- coherent epitaxial V film on Re(0001): PBEsol (remark: the same calculation in r2SCAN+rVV10 missed its lab check on wetting; the program warned about an electronic state) average energy per atom to desorb the whole first monolayer as free atoms 5.90 eV
- coherent epitaxial Co film on Pd(110): r²SCAN+rVV10 (remark: this method missed its lab check on wetting; the program warned about an electronic state; the slab's magnetism may be an artefact) average energy per atom to desorb the whole first monolayer as free atoms 4.84 eV
- coherent epitaxial Pd film on Ta(100): r²SCAN+rVV10 (remark: this method missed its lab check on wetting) average energy per atom to desorb the whole first monolayer as free atoms 5.83 eV, overlayer-to-subsurface energy difference per atom, E$_{sub}$ − E$_{surf}$, for the first ML capped by one substrate layer 1.76 eV
- niobium film strained to the in-plane lattice constant of bare, titanium-terminated TiN(111): rev-vdW-DF2 (remark: the same calculation in r2SCAN+rVV10 missed its lab check on wetting; the program warned about an electronic state; the slab's magnetism may be an artefact) average energy per atom to desorb the whole first monolayer as free atoms 7.17 eV
- coherent epitaxial Pt film on Ti(0001): rev-vdW-DF2 (remark: the same calculation in r2SCAN+rVV10 missed its lab check on wetting; the program warned about an electronic state; the slab's magnetism may be an artefact) average energy per atom to desorb the whole first monolayer as free atoms 7.36 eV
- coherent epitaxial V film on Mo(110): rev-vdW-DF2 (remark: the same calculation in r2SCAN+rVV10 missed its lab check on wetting; the program warned about an electronic state) average energy per atom to desorb the whole first monolayer as free atoms 5.74 eV
- pseudomorphic Nb on bare ZrN(100): rev-vdW-DF2 (remark: the same calculation in r2SCAN+rVV10 missed its lab check on wetting; the program warned about an electronic state) average energy per atom to desorb the whole first monolayer as free atoms 6.24 eV
- coherent epitaxial Co film on Nb(110): r²SCAN+rVV10 (remark: this method missed its lab check on wetting) average energy per atom to desorb the whole first monolayer as free atoms 4.65 eV, overlayer-to-subsurface energy difference per atom, E$_{sub}$ − E$_{surf}$, for the first ML capped by one substrate layer 0.23 eV
- coherent epitaxial Pd film on Mo(110): r²SCAN+rVV10 (remark: this method missed its lab check on wetting) average energy per atom to desorb the whole first monolayer as free atoms 5.19 eV, overlayer-to-subsurface energy difference per atom, E$_{sub}$ − E$_{surf}$, for the first ML capped by one substrate layer 1.07 eV
- pseudomorphic Pt on clean cubic TaN(100): rev-vdW-DF2 (remark: the same calculation in r2SCAN+rVV10 missed its lab check on wetting; the program warned about an electronic state; depends on the slab's thickness, as the crystal is unstable; includes a change of the substrate itself; a soft, vacancy-free slab, unlike the real crystal; the slab's layers can slide, which moves energies by 0.2 eV) average energy per atom to desorb the whole first monolayer as free atoms 5.91 eV
- coherent epitaxial Pt film on Hf(0001): PBEsol (remark: the same calculation in r2SCAN+rVV10 missed its lab check on wetting; the program warned about an electronic state) average energy per atom to desorb the whole first monolayer as free atoms 7.61 eV
- pseudomorphic Ni on Cu(100): rev-vdW-DF2 (remark: the same calculation in r2SCAN+rVV10 missed its lab check on wetting; the program warned about an electronic state) average energy per atom to desorb the whole first monolayer as free atoms 4.45 eV
- pseudomorphic Pd on TiN(111), with a full layer of O in the places of the next N: RPBE (remark: the same calculation in r2SCAN+rVV10 missed its lab check on wetting; an idealized termination) average energy per atom to desorb the whole first monolayer as free atoms 1.83 eV
- coherent epitaxial Pd film on Zn(0001): r²SCAN+rVV10 (remark: this method missed its lab check on wetting) average energy per atom to desorb the whole first monolayer as free atoms 4.29 eV, overlayer-to-subsurface energy difference per atom, E$_{sub}$ − E$_{surf}$, for the first ML capped by one substrate layer -0.49 eV
- coherent epitaxial Pd layer on clean TaC(100): RPBE (remark: the same calculation in r2SCAN+rVV10 missed its lab check on wetting) average energy per atom to desorb the whole first monolayer as free atoms 3.01 eV
- coherent epitaxial Nb film on Pt(111): rev-vdW-DF2 (remark: the same calculation in r2SCAN+rVV10 missed its lab check on wetting; the program warned about an electronic state) average energy per atom to desorb the whole first monolayer as free atoms 7.48 eV